Calculations on the gas-phase reaction BMe3 + H2O → BMe2(OH) + CH4 with transition-state theory on CCSD(T)//PBE0-D3(BJ) (remark: not checked against measurements; the barrier from the reactants' complex may be much higher) yield a log10(k_obs/s⁻¹) under pseudo-first-order conditions, 100 Pa co-reactant, 200 °C of -8.4, a log10(k_obs/s⁻¹) under pseudo-first-order conditions, 100 Pa co-reactant, 300 °C of -6.5 and a log10(k_obs/s⁻¹) under pseudo-first-order conditions, 100 Pa co-reactant, 400 °C of -5.1. Calculations on the gas-phase reaction BaCp2 + H2O → BaCp(OH) + CpH with transition-state theory on CCSD(T)//PBE0-D3(BJ) (remark: not checked against measurements; the saddle lies below the separated products; the barrier from the reactants' complex may be much higher) yield a log10(k_obs/s⁻¹) under pseudo-first-order conditions, 100 Pa co-reactant, 200 °C of -0.7, a log10(k_obs/s⁻¹) under pseudo-first-order conditions, 100 Pa co-reactant, 300 °C of -0.2 and a log10(k_obs/s⁻¹) under pseudo-first-order conditions, 100 Pa co-reactant, 400 °C of 0.3. With transition-state theory on ωB97M(2)//PBE0-D3(BJ), we obtain for the gas-phase reaction AsEt3 + HF → AsEt2F + C2H6 (remark: not checked against measurements; the barrier from the reactants' complex may be much higher) a log10(k_obs/s⁻¹) under pseudo-first-order conditions, 100 Pa co-reactant, 200 °C of -19.8, a log10(k_obs/s⁻¹) under pseudo-first-order conditions, 100 Pa co-reactant, 300 °C of -15.8 and a log10(k_obs/s⁻¹) under pseudo-first-order conditions, 100 Pa co-reactant, 400 °C of -13.0. Calculations on the gas-phase reaction SiH4 + NH3 → SiH3(NH2) + H2 with transition-state theory on r2SCAN-D4//PBE0-D3(BJ) (remark: not checked against measurements; the barrier from the reactants' complex may be much higher) yield a log10(k_obs/s⁻¹) under pseudo-first-order conditions, 100 Pa co-reactant, 200 °C of -13.8, a log10(k_obs/s⁻¹) under pseudo-first-order conditions, 100 Pa co-reactant, 300 °C of -10.7 and a log10(k_obs/s⁻¹) under pseudo-first-order conditions, 100 Pa co-reactant, 400 °C of -8.5. Calculations on the gas-phase reaction NiBr2 + NH3 → NiBr(NH2) + HBr with transition-state theory on PBE0-D3(BJ) (remark: not checked against measurements; the saddle lies below the separated products; the barrier from the reactants' complex may be much higher) yield a log10(k_obs/s⁻¹) under pseudo-first-order conditions, 100 Pa co-reactant, 200 °C of -4.5, a log10(k_obs/s⁻¹) under pseudo-first-order conditions, 100 Pa co-reactant, 300 °C of -3.0 and a log10(k_obs/s⁻¹) under pseudo-first-order conditions, 100 Pa co-reactant, 400 °C of -1.9. With transition-state theory on r2SCAN-D4//PBE0-D3(BJ), we obtain for the gas-phase reaction WBr4 + NH3 → WBr3(NH2) + HBr (remark: not checked against measurements; the barrier from the reactants' complex may be much higher) a log10(k_obs/s⁻¹) under pseudo-first-order conditions, 100 Pa co-reactant, 200 °C of -3.2, a log10(k_obs/s⁻¹) under pseudo-first-order conditions, 100 Pa co-reactant, 300 °C of -2.0 and a log10(k_obs/s⁻¹) under pseudo-first-order conditions, 100 Pa co-reactant, 400 °C of -1.1. With transition-state theory on CCSD(T)//PBE0-D3(BJ), we obtain for the gas-phase reaction SnCl4 + NH3 → SnCl3(NH2) + HCl (remark: not checked against measurements; the saddle lies below the separated products; the barrier from the reactants' complex may be much higher) a log10(k_obs/s⁻¹) under pseudo-first-order conditions, 100 Pa co-reactant, 200 °C of -3.9, a log10(k_obs/s⁻¹) under pseudo-first-order conditions, 100 Pa co-reactant, 300 °C of -2.7 and a log10(k_obs/s⁻¹) under pseudo-first-order conditions, 100 Pa co-reactant, 400 °C of -1.8. Calculations on the gas-phase reaction SiMe3(NMe2) + HF → SiMe3F + HNMe2 with transition-state theory on ωB97M(2)//PBE0-D3(BJ) (remark: not checked against measurements; the barrier from the reactants' complex may be much higher) yield a log10(k_obs/s⁻¹) under pseudo-first-order conditions, 100 Pa co-reactant, 200 °C of 0.7, a log10(k_obs/s⁻¹) under pseudo-first-order conditions, 100 Pa co-reactant, 300 °C of 0.9 and a log10(k_obs/s⁻¹) under pseudo-first-order conditions, 100 Pa co-reactant, 400 °C of 1.1. With transition-state theory on ωB97M-V//PBE0-D3(BJ), we obtain for the gas-phase reaction B(NEt2)3 + H2O → B(NEt2)2(OH) + HNEt2 (remark: not checked against measurements; the barrier from the reactants' complex may be much higher) a log10(k_obs/s⁻¹) under pseudo-first-order conditions, 100 Pa co-reactant, 200 °C of -8.8, a log10(k_obs/s⁻¹) under pseudo-first-order conditions, 100 Pa co-reactant, 300 °C of -6.7 and a log10(k_obs/s⁻¹) under pseudo-first-order conditions, 100 Pa co-reactant, 400 °C of -5.2. Calculations on the gas-phase reaction Pt(acac)2 + H2 → PtH(acac) + Hacac (acac: acetylacetonato) with transition-state theory on ωB97M(2)//PBE0-D3(BJ) (remark: not checked against measurements; the saddle lies below the separated products; oxidative addition wasn't searched) yield a log10(k_obs/s⁻¹) under pseudo-first-order conditions, 100 Pa co-reactant, 200 °C of -9.8, a log10(k_obs/s⁻¹) under pseudo-first-order conditions, 100 Pa co-reactant, 300 °C of -7.1 and a log10(k_obs/s⁻¹) under pseudo-first-order conditions, 100 Pa co-reactant, 400 °C of -5.2. Calculations on the gas-phase reaction Ir(EtCp)(cod) + NH3 → Ir(NH2)(cod) + EtCpH (cod: 1,5-cyclooctadiene) with transition-state theory on PBE0-D3(BJ)//ωB97M-V (remark: not checked against measurements; the saddle lies below the separated products; a species has a lower, rearranged form; the barrier from the reactants' complex may be much higher) yield a log10(k_obs/s⁻¹) under pseudo-first-order conditions, 100 Pa co-reactant, 200 °C of -15.4, a log10(k_obs/s⁻¹) under pseudo-first-order conditions, 100 Pa co-reactant, 300 °C of -11.0 and a log10(k_obs/s⁻¹) under pseudo-first-order conditions, 100 Pa co-reactant, 400 °C of -8.3. Calculations on the gas-phase reaction TiCp(OMe)3 + HF → TiCpF(OMe)2 + MeOH with transition-state theory on r2SCAN-D4//PBE0-D3(BJ) (remark: not checked against measurements; the reactants first form a complex; the barrier from the reactants' complex may be much higher) yield a log10(k_obs/s⁻¹) under pseudo-first-order conditions, 100 Pa co-reactant, 200 °C of 4.3, a log10(k_obs/s⁻¹) under pseudo-first-order conditions, 100 Pa co-reactant, 300 °C of 3.9 and a log10(k_obs/s⁻¹) under pseudo-first-order conditions, 100 Pa co-reactant, 400 °C of 3.6. With transition-state theory on CCSD(T)//PBE0-D3(BJ), we obtain for the gas-phase reaction SbMe3 + H2O → SbMe2(OH) + CH4 (remark: not checked against measurements; the barrier from the reactants' complex may be much higher) a log10(k_obs/s⁻¹) under pseudo-first-order conditions, 100 Pa co-reactant, 200 °C of -18.0, a log10(k_obs/s⁻¹) under pseudo-first-order conditions, 100 Pa co-reactant, 300 °C of -14.3 and a log10(k_obs/s⁻¹) under pseudo-first-order conditions, 100 Pa co-reactant, 400 °C of -11.7. Calculations on the gas-phase reaction HfMe4 + NH3 → HfMe3(NH2) + CH4 with transition-state theory on PBE0-D3(BJ) (remark: not checked against measurements; the barrier from the reactants' complex may be much higher) yield a log10(k_obs/s⁻¹) under pseudo-first-order conditions, 100 Pa co-reactant, 200 °C of -0.3, a log10(k_obs/s⁻¹) under pseudo-first-order conditions, 100 Pa co-reactant, 300 °C of 0.4 and a log10(k_obs/s⁻¹) under pseudo-first-order conditions, 100 Pa co-reactant, 400 °C of 0.8. With transition-state theory on ωB97M(2)//PBE0-D3(BJ), we obtain for the gas-phase reaction Si(OiPr)4 + H2S → Si(OiPr)3(SH) + iPrOH (remark: not checked against measurements; the barrier from the reactants' complex may be much higher) a log10(k_obs/s⁻¹) under pseudo-first-order conditions, 100 Pa co-reactant, 200 °C of -12.8, a log10(k_obs/s⁻¹) under pseudo-first-order conditions, 100 Pa co-reactant, 300 °C of -10.2 and a log10(k_obs/s⁻¹) under pseudo-first-order conditions, 100 Pa co-reactant, 400 °C of -8.4. With transition-state theory on r2SCAN-D4//PBE0-D3(BJ), we obtain for the gas-phase reaction MoCl6 + NH3 → MoCl5(NH2) + HCl (remark: not checked against measurements; the barrier from the reactants' complex may be much higher) a log10(k_obs/s⁻¹) under pseudo-first-order conditions, 100 Pa co-reactant, 200 °C of -2.0, a log10(k_obs/s⁻¹) under pseudo-first-order conditions, 100 Pa co-reactant, 300 °C of -1.0 and a log10(k_obs/s⁻¹) under pseudo-first-order conditions, 100 Pa co-reactant, 400 °C of -0.3. With transition-state theory on PBE0-D3(BJ), we obtain for the gas-phase reaction Nb(OEt)5 + HF → NbF(OEt)4 + EtOH (remark: not checked against measurements; the reactants first form a complex; a lower saddle may have been missed; the barrier from the reactants' complex may be much higher) a log10(k_obs/s⁻¹) under pseudo-first-order conditions, 100 Pa co-reactant, 200 °C of 5.5, a log10(k_obs/s⁻¹) under pseudo-first-order conditions, 100 Pa co-reactant, 300 °C of 4.9 and a log10(k_obs/s⁻¹) under pseudo-first-order conditions, 100 Pa co-reactant, 400 °C of 4.5. With transition-state theory on ωB97M-V//PBE0-D3(BJ), we obtain for the gas-phase reaction MgEt2 + NH3 → MgEt(NH2) + C2H6 (remark: not checked against measurements; the barrier from the reactants' complex may be much higher) a log10(k_obs/s⁻¹) under pseudo-first-order conditions, 100 Pa co-reactant, 200 °C of 1.5, a log10(k_obs/s⁻¹) under pseudo-first-order conditions, 100 Pa co-reactant, 300 °C of 1.7 and a log10(k_obs/s⁻¹) under pseudo-first-order conditions, 100 Pa co-reactant, 400 °C of 1.9. With transition-state theory on PBE0-D3(BJ), we obtain for the gas-phase reaction Ge2H6 + NH3 → GeH3(NH2) + GeH4 (remark: not checked against measurements; the barrier from the reactants' complex may be much higher) a log10(k_obs/s⁻¹) under pseudo-first-order conditions, 100 Pa co-reactant, 200 °C of -15.2, a log10(k_obs/s⁻¹) under pseudo-first-order conditions, 100 Pa co-reactant, 300 °C of -11.9 and a log10(k_obs/s⁻¹) under pseudo-first-order conditions, 100 Pa co-reactant, 400 °C of -9.6. Calculations on the gas-phase reaction MoCl5 + SiH4 → MoHCl4 + SiH3Cl with transition-state theory on CCSD(T)//PBE0-D3(BJ) (remark: not checked against measurements) yield a log10(k_obs/s⁻¹) under pseudo-first-order conditions, 100 Pa co-reactant, 200 °C of -3.2, a log10(k_obs/s⁻¹) under pseudo-first-order conditions, 100 Pa co-reactant, 300 °C of -2.2 and a log10(k_obs/s⁻¹) under pseudo-first-order conditions, 100 Pa co-reactant, 400 °C of -1.4. Calculations on the gas-phase reaction HfCl4 + H2O → HfCl3(OH) + HCl with transition-state theory on ωB97M-V//PBE0-D3(BJ) (remark: not checked against measurements; the barrier from the reactants' complex may be much higher) yield a log10(k_obs/s⁻¹) under pseudo-first-order conditions, 100 Pa co-reactant, 200 °C of 1.7, a log10(k_obs/s⁻¹) under pseudo-first-order conditions, 100 Pa co-reactant, 300 °C of 2.1 and a log10(k_obs/s⁻¹) under pseudo-first-order conditions, 100 Pa co-reactant, 400 °C of 2.3. With transition-state theory on PBE0-D3(BJ), we obtain for the gas-phase reaction InI3 + H2S → InI2(SH) + HI (remark: not checked against measurements; the saddle lies below the separated products; the barrier from the reactants' complex may be much higher) a log10(k_obs/s⁻¹) under pseudo-first-order conditions, 100 Pa co-reactant, 200 °C of 0.0, a log10(k_obs/s⁻¹) under pseudo-first-order conditions, 100 Pa co-reactant, 300 °C of 0.5 and a log10(k_obs/s⁻¹) under pseudo-first-order conditions, 100 Pa co-reactant, 400 °C of 0.8. With transition-state theory on PBE0-D3(BJ), we obtain for the gas-phase reaction Mg(OMe)2 + NH3 → Mg(NH2)(OMe) + MeOH (remark: not checked against measurements; the saddle lies below the separated products; the reactants first form a complex; the barrier from the reactants' complex may be much higher) a log10(k_obs/s⁻¹) under pseudo-first-order conditions, 100 Pa co-reactant, 200 °C of 1.6, a log10(k_obs/s⁻¹) under pseudo-first-order conditions, 100 Pa co-reactant, 300 °C of 2.8 and a log10(k_obs/s⁻¹) under pseudo-first-order conditions, 100 Pa co-reactant, 400 °C of 3.6. Calculations on the gas-phase reaction MoOF4 + SiH4 → Mo(O)HF3 + SiH3F with transition-state theory on PBE0-D3(BJ) (remark: not checked against measurements) yield a log10(k_obs/s⁻¹) under pseudo-first-order conditions, 100 Pa co-reactant, 200 °C of -6.9, a log10(k_obs/s⁻¹) under pseudo-first-order conditions, 100 Pa co-reactant, 300 °C of -5.2 and a log10(k_obs/s⁻¹) under pseudo-first-order conditions, 100 Pa co-reactant, 400 °C of -3.9. With transition-state theory on ωB97M(2)//PBE0-D3(BJ), we obtain for the gas-phase reaction B(NEtMe)3 + H2O → B(NEtMe)2(OH) + HNEtMe (remark: not checked against measurements; the barrier from the reactants' complex may be much higher) a log10(k_obs/s⁻¹) under pseudo-first-order conditions, 100 Pa co-reactant, 200 °C of -9.2, a log10(k_obs/s⁻¹) under pseudo-first-order conditions, 100 Pa co-reactant, 300 °C of -7.1 and a log10(k_obs/s⁻¹) under pseudo-first-order conditions, 100 Pa co-reactant, 400 °C of -5.7. Calculations on the gas-phase reaction BMe3 + HF → BMe2F + CH4 with transition-state theory on CCSD(T)//PBE0-D3(BJ) (remark: not checked against measurements; the barrier from the reactants' complex may be much higher) yield a log10(k_obs/s⁻¹) under pseudo-first-order conditions, 100 Pa co-reactant, 200 °C of -6.8, a log10(k_obs/s⁻¹) under pseudo-first-order conditions, 100 Pa co-reactant, 300 °C of -5.1 and a log10(k_obs/s⁻¹) under pseudo-first-order conditions, 100 Pa co-reactant, 400 °C of -3.9. With transition-state theory on PBE0-D3(BJ), we obtain for the gas-phase reaction AlEt2Cl + HF → AlEtFCl + C2H6 (remark: not checked against measurements; the reactants first form a complex; the barrier from the reactants' complex may be much higher) a log10(k_obs/s⁻¹) under pseudo-first-order conditions, 100 Pa co-reactant, 200 °C of 5.4, a log10(k_obs/s⁻¹) under pseudo-first-order conditions, 100 Pa co-reactant, 300 °C of 4.9 and a log10(k_obs/s⁻¹) under pseudo-first-order conditions, 100 Pa co-reactant, 400 °C of 4.6. Calculations on the gas-phase reaction ZrCp(NMe2)3 + HF → ZrF(NMe2)3 + CpH with transition-state theory on ωB97M(2)//PBE0-D3(BJ) (remark: not checked against measurements; the barrier from the reactants' complex may be much higher) yield a log10(k_obs/s⁻¹) under pseudo-first-order conditions, 100 Pa co-reactant, 200 °C of -2.1, a log10(k_obs/s⁻¹) under pseudo-first-order conditions, 100 Pa co-reactant, 300 °C of -1.2 and a log10(k_obs/s⁻¹) under pseudo-first-order conditions, 100 Pa co-reactant, 400 °C of -0.6. With transition-state theory on PBE0-D3(BJ), we obtain for the gas-phase reaction Sn(OMe)4 + HF → SnF(OMe)3 + MeOH (remark: not checked against measurements; the saddle lies below the separated products; the reactants first form a complex; the barrier from the reactants' complex may be much higher) a log10(k_obs/s⁻¹) under pseudo-first-order conditions, 100 Pa co-reactant, 200 °C of 6.6, a log10(k_obs/s⁻¹) under pseudo-first-order conditions, 100 Pa co-reactant, 300 °C of 6.0 and a log10(k_obs/s⁻¹) under pseudo-first-order conditions, 100 Pa co-reactant, 400 °C of 5.5. Calculations on the gas-phase reaction Ti(OEt)4 + NH3 → Ti(NH2)(OEt)3 + EtOH with transition-state theory on CCSD(T)//PBE0-D3(BJ) (remark: not checked against measurements; the saddle lies below the separated products; the barrier from the reactants' complex may be much higher) yield a log10(k_obs/s⁻¹) under pseudo-first-order conditions, 100 Pa co-reactant, 200 °C of -4.0, a log10(k_obs/s⁻¹) under pseudo-first-order conditions, 100 Pa co-reactant, 300 °C of -2.9 and a log10(k_obs/s⁻¹) under pseudo-first-order conditions, 100 Pa co-reactant, 400 °C of -2.1. With transition-state theory on PBE0-D3(BJ), we obtain for the gas-phase reaction Ta(NEt2)5 + H2O → Ta(NEt2)4(OH) + HNEt2 (remark: not checked against measurements; the reactants first form a complex; the barrier from the reactants' complex may be much higher) a log10(k_obs/s⁻¹) under pseudo-first-order conditions, 100 Pa co-reactant, 200 °C of 0.8, a log10(k_obs/s⁻¹) under pseudo-first-order conditions, 100 Pa co-reactant, 300 °C of 0.9 and a log10(k_obs/s⁻¹) under pseudo-first-order conditions, 100 Pa co-reactant, 400 °C of 1.0. With transition-state theory on ωB97M(2)//PBE0-D3(BJ), we obtain for the gas-phase reaction Ag(iPr-amd) + H2O → Ag(OH) + HiPr-amd (iPr-amd: N,N'-diisopropylacetamidinato) (remark: not checked against measurements; the saddle lies below the separated products; the reactants first form a complex; the barrier from the reactants' complex may be much higher) a log10(k_obs/s⁻¹) under pseudo-first-order conditions, 100 Pa co-reactant, 200 °C of 1.5, a log10(k_obs/s⁻¹) under pseudo-first-order conditions, 100 Pa co-reactant, 300 °C of 2.6 and a log10(k_obs/s⁻¹) under pseudo-first-order conditions, 100 Pa co-reactant, 400 °C of 3.4.